{"formula": "C4H3KN2O4", "sg": "C2/c", "case": "(001) surface, ending in O over K", "xc": "r²SCAN+rVV10", "direction-averaged surface stress (tensile positive) [N/m]": 0.1}
{"formula": "Cu2InGaS4", "sg": "I-4", "case": "(110) surface, ending in S over CuGa and, on the other side, ending in CuInS2 over S", "xc": "r2SCAN meta-GGA", "surface energy averaged over both terminations [J/m^2]": 0.53, "half the trace of the mean surface stress tensor (tensile positive) [N/m]": 0.2}
{"formula": "Sn₂CdMgAs₄", "sg": "I4̄", "case": "cobalt atom occupying a tin lattice site, 2d position, fractional coordinates 0, 0.5, 0.75", "xc": "r²SCAN+rVV10 with HSE06 band edges", "N_unpaired (q = +1)": 0.00, "N_unpaired (q = 0)": 1, "N_unpaired (q = -2)": 3}
{"formula": "Ni₃Sc₂Si", "sg": "P6₃/mmc", "case": "(0001) slab, terminated by 3 Ni over Sc and, on the other side, terminated by Sc over Si", "xc": "r2SCAN meta-GGA", "surface energy averaged over both terminations [J/m^2]": 1.95, "half the trace of the mean surface stress tensor (tensile positive) [N/m]": 1.5}
{"formula": "ZnSr₂S₃", "sg": "Pnma", "case": "iron atom occupying a zinc lattice site, in the growth environment that most promotes this defect", "xc": "r²SCAN with HSE06 band edges", "E_f(q = +1, EF = E_VBM) [eV]": -1.45, "E_f(q = 0, EF = E_VBM) [eV]": 0.01, "E_f(q = -1, EF = E_VBM) [eV]": 2.79}
{"formula": "Zr₃HfO₈", "sg": "I4̄2m", "case": "hafnium antisite on the zirconium site, 4d position, fractional coordinates 0, 0.5, 0.25", "xc": "r²SCAN with HSE06 band edges", "remark": "Its formation energy is below zero at every Fermi level, so either the crystal takes up this defect in bulk, or a competing phase that would limit it isn't listed", "zero-phonon transition energy for electron capture by the q = +2 defect [eV]": 4.14, "dFC (electron capture, initial charge state +2) [eV]": 3.46, "average phonon energy ⟨ħω⟩ for electron trapping at a defect of charge +2 [meV]": 68, "lower-bound Huang-Rhys factor for capture of an electron by the defect with charge +2": 50.6, "classical barrier height Eb for radiationless electron capture at defect charge +2 [eV]": 0.03}
{"formula": "TiNiBi₂O₆", "sg": "R3", "case": "(112̄0) slab, terminated by O over half a plane of O and O, from the bulk band edges", "xc": "HSE06 hybrid DFT", "IP [eV]": 6.67}
{"formula": "Bi₄Sb₂S₉", "sg": "C2/c", "case": "(111̄) slab, terminated by half a plane of Bi₂S₂ over S", "xc": "r²SCAN+rVV10", "surface energy [J/m^2]": 0.34}
{"formula": "anatase titanium dioxide", "case": "calcium atom occupying a titanium lattice site, in the growth environment that most promotes this defect", "xc": "r²SCAN with HSE06 band edges", "remark": "further charges may be stable", "E_f(q = +2, EF = E_VBM) [eV]": 2.97, "E_f(q = -2, EF = E_VBM) [eV]": 6.85}
{"formula": "CdCu₂GeTe₂Se₂", "sg": "Fmm2", "case": "vacancy on the copper sublattice, in the growth environment that most promotes this defect", "xc": "r²SCAN+rVV10 with HSE06 band edges", "formation energy with the Fermi level at midgap [eV]": 0.05}
{"formula": "Ni₂LaAsN", "sg": "Cmcm", "xc": "r2SCAN meta-GGA", "volume per atom [Å^3/atom]": 14.6}
{"formula": "wurtzite aluminum nitride", "sg": "P6₃mc", "case": "oxygen in an interstitial position", "xc": "HSE06 hybrid DFT", "(+/0) level relative to the valence band maximum [eV]": 1.10, "(+/0) level's depth below the conduction band minimum [eV]": 4.49, "(0/2-) level relative to the valence band maximum [eV]": 3.33, "(0/2-) level's depth below the conduction band minimum [eV]": 2.27}
{"formula": "orthorhombic antimony(III) oxide", "sg": "Pccn", "case": "aluminum atom occupying an antimony lattice site, in the growth environment that most promotes this defect", "xc": "r²SCAN with HSE06 band edges", "remark": "further charges may be stable", "E_f(q = 0, EF = E_VBM) [eV]": 1.52, "E_f(q = -1, EF = E_VBM) [eV]": 4.71, "E_f(q = -2, EF = E_VBM) [eV]": 6.87}
{"formula": "CdHgS₂", "sg": "Pna2₁", "case": "(100) slab, terminated by CdHgS2 over CdHgS2, from the bulk band edges", "xc": "r²SCAN+rVV10", "electron affinity χ [eV]": 5.30}
{"formula": "CaSiP₂", "sg": "P4₁2₁2", "case": "(102) slab, terminated by 2 Ca (out of Ca₃Si) over Si (out of Ca₃Si) and P, from the bulk band edges", "xc": "r2SCAN meta-GGA", "IP [eV]": 4.61}
{"formula": "double perovskite strontium yttrium tantalate", "case": "nickel atom occupying a tantalum lattice site, in the growth environment that most promotes this defect", "xc": "r²SCAN with HSE06 band edges", "formation energy with the Fermi level at midgap [eV]": 0.44}
{"formula": "high-temperature clinoenstatite (magnesium metasilicate)", "sg": "C2/c", "case": "fluorine atom occupying an oxygen lattice site, crystallographic site 8f, atomic coordinates (0.12, 0.25, 0.16)", "xc": "r²SCAN with HSE06 band edges", "luminescence band width at 300 K for capture of a hole by the defect with charge -1 [eV]": 0.90}
{"formula": "Ca2Al2Sn2O9", "sg": "Pbcn", "case": "Si on Al's site, in the growth that favours it most", "xc": "r²SCAN with HSE06 band edges", "remark": "further charges may be stable", "E_f(q = +1, EF = E_VBM) [eV]": -3.21, "E_f(q = -1, EF = E_VBM) [eV]": 6.59}
{"formula": "SnHgCu₂S₄", "sg": "I4̄2m", "xc": "r2SCAN meta-GGA", "formation energy from the elements [eV/atom]": -0.39}
{"formula": "VMg₄O₅", "sg": "I4/m", "case": "(110) slab, terminated by MgO over MgO and VO", "xc": "r²SCAN+U", "m_loc of the uppermost V sites [μB]": 2.18}
{"formula": "AgIn2PSe2", "sg": "I-4m2", "case": "Sn on In's site", "xc": "HSE06 hybrid DFT", "(+/0) level relative to the valence band maximum [eV]": 0.85, "(+/0) level's depth below the conduction band minimum [eV]": 0.01}
{"formula": "SrZrP₂O₈", "sg": "P1̄", "case": "lanthanum atom occupying a strontium lattice site", "xc": "r²SCAN with HSE06 band edges", "remark": "further charges may be stable", "N_unpaired (q = +1)": 0.00, "N_unpaired (q = 0)": 1}
{"formula": "Mo₀.₆₅Pt₀.₃₅S₂", "sg": "R3m", "case": "configurationally random alloy", "xc": "r²SCAN+rVV10", "remark": "The cell didn't keep the structure that is given, since its atoms moved up to 1.4 Å from their sites, so its values are those of a distorted form", "mean absolute spin magnetic moment within Mo atomic spheres [μB]": 0.11}
{"formula": "ZrGe₂ (zirconium digermanide)", "sg": "Cmcm", "xc": "r2SCAN meta-GGA", "formation energy from the elements [eV/atom]": -0.63}